Simulation summary

NiTi(PO4)2 in R3 was studied in r2SCAN+U, where its maximum sphere-projected spin moment equals 1.76 μ_B. Within DFT-r2SCAN, Pd4AuSe in C2/c is found to have an average net Bader charge per Pd atom of 0.05 e, an average net Bader charge per Au atom of -0.17 e and an average net Bader charge per Se atom of -0.04 e. Ti4W2In3C3 in C2/c was studied in DFT-r2SCAN, where its DOS at the Fermi level (SOC included) equals 0.39 per eV per atom. Sr2Pt in P-62m was studied in DFT-r2SCAN, where its N(E_F) equals 0.19 per eV per atom. HfNbNiSi2 in C2/m was studied in DFT-r2SCAN (remark: metallic, and in good metals electrons carry most of the heat), where its K/μ equals 1.78, its longitudinal sound velocity v_L equals 6.23 km s⁻¹, its transverse sound velocity equals 3.53 km s⁻¹, its average sound velocity equals 3.93 km s⁻¹, its Debye temperature θ_D equals 476 K and its κ_ph,min equals 1.2 W/m-K. C10H6Cl2N2S2 in P-1 was studied in r2SCAN+rVV10, where its energy above the hull (EAH) equals 277 meV per atom, its atomization energy per atom equals 5.00 eV/atom and its D_calc equals 1.79 g/cm3. Cs2LiCr3F12 in R-3m was studied in DFT-HSE06, where its calculated electronic band gap equals 4.8 eV. Within DFT-r2SCAN, Fr2KPdF6 in I4/mmm is found to have an average Bader volume per Fr atom of 37.6 Å³, an average Bader volume per K atom of 18.0 Å³, an average Bader volume per Pd atom of 12.1 Å³ and an average Bader volume per F atom of 15.3 Å³. Within DFT-r2SCAN, Ta4Nb4Au in I4/mmm is found to have a CIELAB lightness L* of 81, a CIE a* of 1, a b* value of 5 and a chroma in the CIE L*a*b* colour space of 5. Within DFT-r2SCAN, Ce2CdN2Se2 in P42/nmc is found to have an abs(C_Q) for N of 0.211 MHz, a highest N NQR frequency of 0.168 MHz, an EFG tensor eigenvalue V_zz for Se of -13.6 ×10²¹ V/m² and an asymmetry parameter of the electric field gradient at Se of 0.12. Within DFT-r2SCAN, AgTaWO6 in R3 is found to have an average Bader volume per Ag atom of 16.1 Å³, an average Bader volume per Ta atom of 9.1 Å³, an average Bader volume per W atom of 8.6 Å³ and an average Bader volume per O atom of 13.4 Å³. NaCd2CrF8 in Cmmm was studied in r2SCAN+U, where its average volume per atom equals 14 Å³ per atom. TiTa3C2As2 in P3m1 was studied in DFT-r2SCAN, where its reflectivity (450 nm) equals 45 %, its reflectivity (550 nm) equals 50 %, its reflectivity (633 nm) equals 56 % and its reflectivity (650 nm) equals 56 %. Within DFT-r2SCAN, K3AuH4 in Pmmn is found to have a c-axis hole effective mass of 3.2 m₀, an a-axis hole effective mass of 3.8 m₀ and a b-axis hole effective mass of 6.7 m₀. C18H15ClN2O2 in P-1 was studied in r2SCAN+rVV10, where its average volume per atom equals 10 Å³ per atom. RbNdTeSe in R3m was studied in DFT-HSE06 (remark: 4f levels left out), where its calculated electronic band gap equals 2.0 eV.